Computed values

ordered HgSe₀.₈Te₀.₂ in I4̄m2 was studied in r2SCAN, where its lattice constant a equals 4.450 Å, its lattice constant c equals 31.13 Å, its density equals 7.793 g/cm³, its mean distance to the nearest neighbour equals 2.703 Å, its shortest distance from Te to its first shell of neighbours equals 2.815 Å and its longest distance from Te to its first shell of neighbours equals 2.815 Å.

VWO₄ in P2₁/c was studied in PBE, where its lattice constant a equals 5.569 Å, its lattice constant b equals 4.732 Å, its lattice constant c equals 5.610 Å, its density equals 7.503 g/cm³, its mean distance to the nearest neighbour equals 1.968 Å and its β of the conventional cell equals 116.5 °.